DFT results

DFT (PBEsol) run on ordered InAs0.8Sb0.2 (space group I-4m2), +2.4% uniaxial strain along [001] finished: theoretical band gap = 0.00 eV
DFT (PBEsol) run on MgLaCu2 (space group Fm-3m), +2.4% biaxial strain in the (111) plane finished: theoretical band gap = 0.00 eV
DD-RSH-CAM run on PtSSe (space group C2/m) finished: theoretical band gap = 1.08 eV
hybrid DFT (HSE06) run on Ga3AlP3N (space group Pm) finished: theoretical band gap = 0.75 eV
HISS run on ZrSn2S2Se4 (space group C2/m), at 0.5 GPa finished: theoretical band gap = 1.18 eV
rVV10 run on BaGaAlSe4 (space group P4/nbm) finished: theoretical band gap = 1.66 eV
r2SCAN+rVV10 run on Zr2CrFe3 (space group R-3m) (remark: not the ground state) finished: theoretical band gap = 0.00 eV
r2SCAN+rVV10 run on InAuSn (space group F-43m), on the lattice of InNiSn finished: theoretical band gap = 0.00 eV
hybrid DFT (HSE06) run on HfW3 (space group P4/mmm) finished: theoretical band gap = 0.00 eV
hybrid DFT (HSE06) run on CeCuGe (space group P63/mmc), +0.8% biaxial strain in the (0001) plane finished: theoretical band gap = 0.00 eV
hybrid DFT (HSE06) run on Ba2AlBiO6 (space group Fm-3m) finished: theoretical band gap = 1.49 eV
DFT (r2SCAN) run on ScAgSeTe (space group R-3m), at 1.5 GPa finished: theoretical band gap = 1.21 eV